Crystal & Space group & Theory & Result \\
\hline
SnGe$_{6}$Se$_{8}$ & R$\bar{3}$ & r2SCAN+rVV10 & electron mass (in the ab plane) 0.51 m_e; electron mass (along c) 4.0 m_e \\
Cs$_{4}$RhO$_{4}$ & I4/m & r2SCAN+rVV10 & electron mass (in the ab plane) 14 m_e; electron mass (along c) 14 m_e \\
Y$_{2}$VO$_{4}$(AsO$_{4}$) & I$\bar{4}$m2 & r²SCAN & electron mass (in the ab plane) 2.3 m_e; electron mass (along c) 3.0 m_e \\
Fe2InI6Cl2 & P1 & r2SCAN+U+rVV10 & electron mass (along b) 1.6 m_e; electron mass (at 3° from the normal to the bc plane) 44 m_e \\
Rb$_{2}$TlSb & P2$_{1}$/m & r2SCAN+rVV10 & electron mass (at 16° from a) 0.48 m_e; electron mass (along b) 0.58 m_e; electron mass (at 16° from the normal to the ab plane) 1.3 m_e \\
RbNaGa2Br8 & R-3 & r2SCAN+rVV10 & electron mass (in the ab plane) 0.45 m_e; electron mass (along c) 0.64 m_e \\
C$_{11}$H$_{10}$ClN$_{3}$O & P$\bar{1}$ & r2SCAN+rVV10 & electron mass (at 4° from [1−10]) 2.4 m_e; electron mass (at 21° from [11−1]) 11 m_e; electron mass (at 13° from [111]) 18 m_e \\
PaNS & P4/nmm & r²SCAN & electron mass (in the ab plane) 0.72 m_e; electron mass (along c) 1.8 m_e \\
Dy$_{2}$OS$_{2}$ & Pnma & r²SCAN & electron mass (along b) 0.27 m_e; electron mass (along c) 0.76 m_e; electron mass (along a) 1.3 m_e \\
TlHCl$_{2}$ & I4/mcm & r2SCAN+rVV10 & electron mass (in the ab plane) 0.50 m_e; electron mass (along c) 0.25 m_e \\
BaNd$_{2}$FeS$_{5}$ & I4/mcm & r²SCAN & electron mass (in the ab plane) 11 m_e; electron mass (along c) 1.9 m_e \\
C4HN5 & P21/c & r2SCAN+rVV10 & electron mass (at 10° from the normal to the bc plane) 1.6 m_e; electron mass (along b) 2.7 m_e; electron mass (at 10° from c) 7.4 m_e \\